DFT results

W4S7Se [P3m1], -0.5% biaxial strain in the (0001) plane; GFN1-xTB (tight binding); cell volume per atom 17.1 Å3/atom
Ba2ZrGeO6 [Fm-3m]; PBEsol; lowest ω_opt(Γ) (< 0 if imaginary) 127.0 cm⁻¹; mean high-frequency relative permittivity 4.853; n_avg (long-wavelength limit, mean over directions) 2.203; ne − no 0.000
SrRuO3 [Pnma], -3% uniaxial strain along [001]; PBEsol; density of states N(E) averaged over approximately EF ± 0.4 eV 0.831 states/eV per atom; strain-induced change in total energy 5.254 meV atom⁻¹; uniaxial stress (tension positive) -4.557 GPa
W3RuCN3 [P3m1]; SevenNet-l3i5 (machine-learned potential); cell volume per atom 10.6 Å3/atom
Ge3SiO8 [P2], +4.5% uniaxial strain along [100], other dimensions held; PBE; lowest ω_opt(Γ) (< 0 if imaginary) 172.5 cm⁻¹; mean high-frequency relative permittivity 4.616; n_avg (long-wavelength limit, mean over directions) 2.148
Sn2CO2 [I-4m2], at 6 GPa; PBE; cell volume per atom 14.1 Å3/atom
Al [Fm-3m]; PBEsol; D_calc 2.768 g cm⁻³; cell length a 4.015 Å [experiment: density 2.702 g/cm³ (cubic), a = 4.05 Å (fcc, 298 K, X-ray diffraction)]
dhcp Cu; PBE; cell length a 2.563 Å; c 8.431 Å; D_calc 8.800 g cm⁻³; ⟨dNN⟩ 2.563 Å [experiment: Cu (fcc, Fm-3m): density 8890 kg/m³]
SrPbO2 [Pma2]; MACE-MPA-0 (machine-learned potential); cell volume per atom 18.5 Å3/atom
CdMnZnS3 [Imm2], -1.5% biaxial strain in the (001) plane; PET-OMat-S+D3(BJ) (machine-learned potential); strain-induced change in total energy 1.637 meV atom⁻¹; average in-plane stress (tensile positive) -0.823 GPa
Sn6PbSi3 [Cm], -3% uniaxial strain along [100]; PBEsol; density of states N(E) averaged over approximately EF ± 0.2 eV 0.050 states/eV per atom; strain-induced change in total energy 6.988 meV atom⁻¹; uniaxial stress (tension positive) -2.460 GPa
10H-SiC [P3m1], +3.6% biaxial strain in the (0001) plane; PBEsol; lowest ω_opt(Γ) (< 0 if imaginary) 89.52 cm⁻¹; mean high-frequency relative permittivity 7.394 [experiment: unstrained SiC (phase not stated): electronic permittivity 6.7 (table mostly at 300 K)]
P, two-dimensional (2D) nanosheet, +1.6% uniaxial strain along a shortest lattice vector; RPBE; calculated min. direct gap 1.104 eV
Li3LaBi2 [P-3m1], -1% biaxial strain in the (0001) plane; PBE+D3(BJ); strain-induced change in total energy 1.268 meV atom⁻¹; average in-plane stress (tensile positive) -1.075 GPa
SrFe2HfO6 [R32]; WC (remark: not the ground state; doubtful: it includes the strain energy of another functional's geometry); ΔHf -2.36 eV/atom
YScInN3 [C2/m]; r²SCAN; cell volume per atom 13.0 Å3/atom